Simulation summary

Within r2SCAN, the (100) surface of GdMnAl4 (space group Cmcm) is found to have a specific surface energy of 1.31 J m⁻². Sr7Bi3O2 (space group I4/mmm) was studied in r2SCAN+rVV10, where its volumetric mass density equals 5.94 g/cm3, its energy relative to competing phases equals 54 meV per atom, its cohesive energy equals 3.97 eV/atom and its N(EF) equals 0.32 per eV per atom. Within r2SCAN, As at infinite dilution in ZnTi3N2 (zinc titanium nitride) (space group P6_3/mmc) is found to have a solution energy of As on the N site of 1.82 eV, an E_sol(As_N) at the solubility limit of 3.61 eV and a ΔV per As-for-N substitution of 13.5 Å3. The (10-10) surface of Mg3RuO6 (space group R-3) was studied in r2SCAN, where its specific surface energy equals 1.14 J m⁻². Within r2SCAN, Bi4Ta2O11 (bismuth tantalum oxide) (space group P-1) is found to have a depth of the hole polaron level of 1.36 eV, a hole self-trapping energy of 0.60 eV and an O-site self-trapped hole (STH) level above the valence band edge of 0.00 eV. Interstitial Cl in MgCd2Se2S (space group Cmc21) was studied in r2SCAN+rVV10, where its effective volume of one added chlorine atom equals 17.7 Å3 and its change in the cell's net magnetic moment due to a single chlorine interstitial equals 1 μ_B. Within r2SCAN, interstitial H in NdPdSn (space group P-62m) (remark: 4f moments left out) is found to have a binding energy for single-H insertion of 0.48 eV, an effective volume of one added hydrogen atom of 2.6 Å3 and a change in the cell's net magnetic moment due to a single hydrogen interstitial of 0.00 μ_B. The (10-17) facet of Ti4ZnN2 (titanium zinc nitride) (space group R-3m) was studied in r2SCAN, where its specific surface energy equals 1.74 J m⁻². Within r2SCANh, Sc24In7GaS48 (space group R3) is found to have a net magnetic moment μ of 0.00 Bohr magnetons per atom. Within PBEsol, A15 Nb3Pt is found to have a net magnetic moment μ of 0.00 Bohr magnetons per atom. CaSiO3 (space group Imma) was studied in the study of doping limits (r2SCAN, against HSE06's band edges), where its upper limit of the Fermi level under n-type doping, measured down from the CBM equals 1.85 eV and its p-type doping limit above the VBM equals 0.84 eV. yavapaiite-type SrGe(PO4)2 (space group C2/m) was studied in r2SCAN+rVV10, where its elongation of the Wulff polyhedron equals 1.06, its equilibrium crystal shape (ECS) flatness equals 1.398, its area fraction of the dominant facet family in the Wulff shape equals 57 %, its weighted surface energy γ̄ (Wulff shape) equals 0.92 J m⁻², its energy of formation of a 5 nm nanocrystal equals -2.504 eV/atom and its equilibrium morphology sphericity equals 0.84. Ag2CdGeTe3Se (space group Cm) was studied in r2SCAN, where its cell volume per atom equals 30.7 Å³ per atom. Within r2SCAN, intermetallic Zr2Ni3Al5 (space group Cmc2_1) is found to have a formation energy per atom of -0.64 eV/atom. Within r2SCAN+rVV10, ordered AlSb0.75As0.25 (space group I-42m) is found to have a compression modulus of 62 GPa. The (10-11) surface of Li3Ga2 (space group R-3m) was studied in r2SCAN, where its specific surface energy equals 0.76 J m⁻². The He_i defect in Hf3AlC2 MAX phase was studied in r2SCAN, where its binding energy for single-He insertion equals -1.75 eV, its effective volume of one added helium atom equals 4.8 Å3 and its change in the cell's net magnetic moment due to a single helium interstitial equals 0.00 μ_B. Within r2SCAN, the (11-20) surface of GaIr2O6 (space group P321) is found to have a specific surface energy of 2.02 J m⁻². The As_Se defect in Mg2HgSe3 (magnesium mercury selenide) (space group Cc) was studied in the study of a defect (r2SCAN+rVV10, against HSE06's band edges, with one trapped carrier's self-interaction removed), where its ΔEf of the defect at midgap under optimal growth conditions for its formation equals 1.48 eV. SbAsTe3 (space group R3m) was studied in r2SCAN+D4, where its cell volume per atom equals 30.7 Å³ per atom. Within r2SCAN, Ba2MgAsP (space group Cmc2_1) is found to have a cell volume per atom of 31.6 Å³ per atom. Within PBEsol, the (001) surface of NdScSi (space group I4/mmm) is found to have an electron work function of 2.50 eV. Mg4ZnSe5 (space group Cmc21) was studied in r2SCAN, where its cell volume per atom equals 25.6 Å³ per atom. Ce3O2Se3 (space group I4/mmm) (temperature: 1200) was studied in PET-OMat, by classical dynamics at 300 K, where its linear CTE at 300 K (MD, universal potential) equals 15.9 10⁻⁶/K.